Calculated properties

[r2SCAN+D3(BJ)] Sb1 Se2 (C2/m), biaxial ε∥ = -1%, (001) plane: mh* (harmonic average over directions) = 0.269 m_e, strain-induced change in total energy = 1.506 meV/atom, average in-plane stress (σxx + σyy)/2 (tensile > 0) = -0.887 GPa
[DFT-PBEsol] Ga1 Mn1 Ru2 (R-3m), biaxial ε∥ = +1.5%, (10-10) plane: density of states N(E) averaged over approximately EF ± 0.4 eV = 0.497 states/eV per atom, maximum spin magnetic moment on a single atom = 2.571 μ_B, strain-induced change in total energy = 8.550 meV/atom, average in-plane stress (σxx + σyy)/2 (tensile > 0) = 6.845 GPa
[DFT-HSE06] B3 Cr2 Y2 (C2/m), keeping the Y2Cr2C3 lattice: calculated energy gap = 0.00 eV
[DFT-HSE06] Al2 Co1 Cu2 Ru1 (Fmm2): formation energy per atom = -0.07 eV atom⁻¹
[BLYP] Cu2HgSnTe4 (Aem2): ΔE relative to the I-42m configuration = 8.043 meV/atom
[optB88-vdW] Mo2 S8 Sn1 W1 (Amm2) (remark: doubtful: it includes the strain energy of another functional's geometry): formation energy per atom = -0.63 eV atom⁻¹
[SOGGA] MnNi5Ga4 (P4/mmm): density of states N(E) averaged over approximately EF ± 0.2 eV = 0.523 states/eV per atom, spin polarisation of the electronic states near the Fermi level = -8.37 %, maximum spin magnetic moment on a single atom = 3.376 μ_B
[DFT-r2SCAN] Hg5 S1 Se1 Te3 (R3m), biaxial ε∥ = +0.8%, (0001) plane: average volume per atom = 32.8 Å^3/atom